First-principles data

- rhombohedral ordered Zr0.5Ti0.5N (space group R-3m): DFT-r2SCAN coefficient of thermal expansion (CTE) in the a direction at 300 K 7.6 ppm/°C, thermal expansion coefficient along the b axis at 300 K 7.6 ppm/°C, c-axis CTE at 300 K 7.1 ppm/°C
- hexagonal MoRu3 (space group P-6m2): DFT-r2SCAN coefficient of thermal expansion (CTE) in the a direction at 300 K 6.4 ppm/°C, thermal expansion coefficient along the b axis at 300 K 6.4 ppm/°C, c-axis CTE at 300 K 8.8 ppm/°C
- RuO2 (space group P42/mnm): DFT-r2SCAN coefficient of thermal expansion (CTE) in the a direction at 300 K 8.0 ppm/°C, thermal expansion coefficient along the b axis at 300 K 8.0 ppm/°C, c-axis CTE at 300 K -2.1 ppm/°C; vs experimental value: linear thermal expansion coefficient = 6.9 10⁻⁶/K (rutile, in the basal plane, 298 K), linear thermal expansion coefficient = -1.4 10⁻⁶/K (tetragonal, along c, 298 K)
- orthorhombic GeMgNi (space group Pnma): DFT-r2SCAN coefficient of thermal expansion (CTE) in the a direction at 300 K 15.0 ppm/°C, thermal expansion coefficient along the b axis at 300 K 14.2 ppm/°C, c-axis CTE at 300 K 13.2 ppm/°C